Crystal	Symmetry	System	Method	Remark	Result
aqueous-phase oxidation by H2O2 of the Si-H bond in silicon modeled as a SiH(SiH3)F-H cluster	-	3 additional explicit water molecules, 1 M etchant, stepwise oxidation	LC-ωPBE-D3(BJ)/SMD//B3LYP-D4	this method missed its lab check	Gibbs energy of the reactant complex relative to the separated reactants (25 °C) 25.6 kJ/mol; Gibbs energy of the intermediate relative to the separated reactants (adduct, 25 °C) 45.1 kJ/mol; Gibbs energy of the second transition state relative to the separated reactants (H-O forms, Si-H breaks, O-O breaks and H transfer, 25 °C) 130.6 kJ/mol; Gibbs energy of the product complex relative to the separated reactants (25 °C) -423.9 kJ/mol
amorphous HfO2 on an amorphous SiO2 substrate	-	Si atom (bonded to 4 O at 1.57 to 1.64 Å; bonded to the added O; 0.3 Å into the amorphous SiO2 from the interface) at interstitial O (charge -2; 1.1 Å into the amorphous HfO2 from the interface) in a stack	PBEsol ΔSCF on HSE06 geometries	atoms' shifts narrowly missed their lab check; one small model of the interface; the frozen core made Si's shifts 12% too large in test molecules	core-level Si 2p binding-energy shift (relative to the same atom without the defect) -1.39 eV; initial-state part of the Si 2p shift (relative to the same atom without the defect) -1.38 eV; final-state (screening) part of the Si 2p shift (relative to the same atom without the defect) -0.01 eV
cubic Y2O3	Ia-3, #206	Fe_{Y}, charge -2, spin 3/2, on the Y site with 6 O at a mean 2.28 Å, about C1 symmetry, nucleus: Fe with 3 O at 1.96 to 2.14 Å, part of the defect and with the most spin	DD-PBE0 on HSE06 geometries	-	net spin on the atom (in its Voronoi cell) 3.240 electrons
AlN	-	O_{N}-Zn_{Al}, charge 0, atom: Al with 1 O at 1.87 Å and 3 N at 1.87 to 1.88 Å, 1.9 Å from the defect	PBEsol ΔSCF on r2SCAN geometries	such values missed their lab check, which had only other elements	core-level Al 2p binding-energy shift (relative to the perfect crystal) 0.57 eV
monoclinic HfO2	P21/c	Sc on Hf's site next to interstitial Cu, charge -1, spin 1/2, about C1 symmetry, nucleus: Cu with 3 O at 1.94 to 2.27 Å, 1 Sc at 2.58 Å and 3 Hf at 2.58 to 2.75 Å, part of the defect and with the most spin	r2SCAN on HSE06 geometries	this charge is never the stable one	net spin on the atom (in its Voronoi cell) 0.264 electrons
Cu substituting for Mo at the coincidence interface of tetragonal MoSi2(110) with β-Si3N4(0001)	-	one solute atom per 0.53 nm², matched at 3:1 surface cells, rotated by 29.9°, Si3N4 strained by 3.1% and 2.8%	r2SCAN	not checked against measurements; an idealized interface, with no sites tried inside the Si3N4; the fracture surfaces are metastable	free-surface segregation energy from a substitutional site in bulk MoSi2 (negative if bound) (solute on the MoSi2 fracture surface) -3.04 eV
β-Si3N4(0001) terminated with 6.0 NH2/nm² and 6.0 NH/nm²	-	etch step (*N)2SiF2 + HBr(g) → (*N)SiBrF2 + *NH (HBr breaking the Si-N back bond; once the site has reacted with 1 HF; the site also has a dative bond to *NH2), 1.50 nm^2 surface supercell	HSE06-D3(BJ)//r2SCAN+rVV10	not checked against measurements; a proton is already shared or passed in the adsorbed state	adsorption energy before reaction (negative if bound) -1.42 eV
clean Si0.5Ge0.5(001)-2×1	-	band of the Si-B stretch of BH2 bonded to Si (one mode per cell) at the reacting site after the step BH3(g) → BH2* + H* (at the two atoms of one dimer (bare Si and bare Si)), 2.5 nm² cell	rev-vdW-DF2	the product may have lower forms	harmonic wavenumber 679 cm-1
HfF4(100) slab	-	ligand transfer F* + Ti(NMe2)4 → NMe2* + TiF(NMe2)3, which hands NMe2 to a top Hf atom (originally bonded to 6 F), 1.52 nm^2 surface supercell	RPBE//r2SCAN+rVV10	not checked against measurements	adsorption energy before reaction (negative if bound) 0.49 eV; reaction energy (from the separated reactants to the separated products) -0.27 eV; reaction energy (from the separated reactants to the adsorbed products, before desorption) 0.36 eV; desorption energy of the gaseous product -0.63 eV
one Sn adatom on free-standing monolayer 1T-PtSe2 with one Pt vacancy	-	in its most strongly bound position	r2SCAN+rVV10	the atom pulls one of the sheet's from its place; a much deeper state that heals the lattice may be missing; at its deepest site the atom has taken the place of one Se, which it pushed off; a lower state that displaces an atom of the sheet isn't counted	height above the sheet's mid-plane -0.67 Å; Bader charge of Sn 1.04 e; Hirshfeld moment of Sn 0.00 μB; net spin moment 0.0 μB; shortest Sn-Se distance 2.69 Å; shortest Sn-Pt distance 2.86 Å
a-In-Si-O (In:Si = 14:1) containing an H_i defect	-	N = 152 atoms, sample 1	HISS + transition-state theory with r2SCAN prefactors	a learned potential made the glass; the activation energy is too high, to judge by measurements on In-Ga-Zn oxides	activation energy of the defect's diffusivity (charge +1, 100 to 400 °C) 1.36 eV; log10 of the diffusivity's Arrhenius prefactor in cm²/s (charge +1, 100 to 400 °C) -1.2
NiSi	Pnma, #62	MnP-type phase, cell edges b < a < c, uniaxial strain ⊥ (010), laterally clamped	r2SCAN	-	strain energy (at 1.2% tensile strain) 1.3 meV/atom; strain energy (at 3% tensile strain) 8.0 meV/atom; strain energy (at 6% tensile strain) 30.9 meV/atom; strain energy (at 9% tensile strain) 67.0 meV/atom; strain energy (at 12% tensile strain) 114.9 meV/atom
wet-etch step in which H3PO4 in water breaks the Sc-O bond of the Sc2O3 cluster model ScCl2(H2O)-OSc(OH)2(H2O)	-	3 additional explicit waters, etchant concentration 1 mol/L, via initial coordination of the entering group to the metal	LC-ωPBE-D3(BJ)/SMD//B3LYP-D4	this method missed its lab check; includes the metal's uptake of water; the metal may hold too few waters; forms with a further bridge, which can be much lower, were left out	Gibbs energy of the reactant complex relative to the separated reactants (25 °C) -110.7 kJ/mol; Gibbs energy of the first transition state relative to the separated reactants (Sc-O forms, 25 °C) -99.5 kJ/mol; Gibbs energy of the first intermediate relative to the separated reactants (with the bond whole and a new group other than water on the metal, 25 °C) -159.1 kJ/mol; Gibbs energy of the second intermediate relative to the separated reactants (with the bond whole and a new group other than water on the metal, 25 °C) -125.7 kJ/mol; Gibbs energy of the third transition state relative to the separated reactants (Sc-O breaks, 25 °C) -114.8 kJ/mol; Gibbs energy of the product complex relative to the separated reactants (25 °C) -132.0 kJ/mol
amorphous Ga2O3 (a-Ga2O3)	-	Ga atom (with a share of the trapped electrons; neighbours O at 1.95, 1.97 and 2.05 Å; nearest metal Ga at 2.46 Å; 1.43 Å from the defect) at an O vacancy (charge 0; the missing O was bonded to 3 Ga; nearest metals Ga at 1.4 Å, Ga at 1.5 Å, Ga at 2.8 Å, Ga at 3.2 Å and Ga at 3.3 Å)	r2SCAN	such values missed their lab check; a learned potential made the glass	quadrupole coupling C_Q of ⁷¹Ga 33.5 MHz; field-gradient asymmetry η 0.72
cubic SrTiO3 (Pm-3m) with W on 6.25% of the Ti sites (1.0×10²¹ cm⁻³)	-	periodic array of neutral dopants, at the undoped r2SCAN lattice, no spin-orbit coupling	LAK on r2SCAN geometries	not checked against measurements	Fermi level above the conduction band edge (undoped host with as many electrons in jellium) 0.221 eV
S impurity at the Sigma 3 (112) symmetric tilt boundary about [1-10] in bcc W	-	solute coverage of one atom per 0.74 nm²	r2SCAN	not checked against measurements	free-surface segregation energy from a substitutional site in bulk W (negative if bound) (solute left where the cleavage finds it) -4.51 eV
near-interface Si dangling bond (two C and one O back-bonds) at SiO2/3C-SiC(001)	-	0.7 Å into the 3C-SiC from interface 1	r2SCAN	one site in one model; the same calculation in HSE06 failed its lab check	transition level above valence band of 3C-SiC (+1/0) 0.99 eV
TiB2	P6/mmm, #191	lithium hopping between interstitial positions	PBEsol on r2SCAN geometries	not checked against measurements	migration barrier (within the (001) plane) 0.35 eV; migration barrier (in all three dimensions) 1.82 eV
transition state of the gas-phase oxidative addition Ir(EtCp)(CO) + CH3OH → IrH(CH3O)(EtCp)(CO)	-	reaction path with spin multiplicity 1	ωB97X-D3(BJ)	-	O-H distance (breaking bond) 1.30 Å; O-H Mayer bond order (breaking bond) 0.38; Ir-O distance (forming bond) 2.12 Å; Ir-O Mayer bond order (forming bond) 0.41; Ir-H distance (forming bond) 1.67 Å; Ir-H Mayer bond order (forming bond) 0.57
α-cristobalite SiO2(101) with 4.9 single silanols per nm²	-	reaction O-Al(iBu)2* + H2O → O-Al(iBu)(OH)* + isobutane (co-reactant's ligand exchange; following O-H* + Al(iBu)3 → O-Al(iBu)2* + isobutane; the grafted Al is bonded to one O and one OH of the surface), 1.63 nm² cell	HSE06-D3(BJ)//r2SCAN+rVV10	-	lowest unoccupied level of the slab (after the step, with any gaseous product gone, relative to vacuum) -1.33 eV
bare Ir(111)	-	ordered monolayer of the alcohol C4H10O (R-OH → RO* + ½ H2, R = butyl)	rev-vdW-DF2	not checked against measurements; a thicker slab probably binds a little more strongly; a small difference, which magnifies errors	reaction energy per added molecule (on going from 3.93 to 4.49 per nm², negative if favourable) -0.2 eV; reaction energy per added molecule (on going from 4.49 to 5.24 per nm², negative if favourable) -0.4 eV
bilayer of GaSe-type GaInS2 (S-Ga-In-S from the bottom) on SnSe2 in AbC BccB stacking	-	site order bottom to top, uppercase = anion, coherently strained layers	optB86b-vdW	not checked against measurements; sensitive to the choice of valence shells	energy relative to AbC AbbA stacking 7.14 meV per unit cell; interlayer spacing between the facing atomic planes 3.089 Å
wurtzite GaN	P63mc	Li on Ga's site next to Sc on Ga's site, net spin 3 μB at charge +1 and 2 μB at charge 0	HISS	the same atoms are lower as another defect; the spin is unsure; such values missed their lab check	vertical emission energy if radiative (electron capture at charge +1) 2.76 eV; vertical photoionization energy (hole release from charge +1) 1.30 eV
monoclinic ZrO2	P2_1/c, #14	N_{i}, total magnetic moment 0 μB for q = +5 and 1 μB for q = +4, metastable configuration at q = +5	HSE06	a lower electronic state was found; one charge is never the lowest (negative U); an unsure charge correction; such energies were too low in their lab check	vertical emission energy if radiative (electron capture at charge +5) 3.28 eV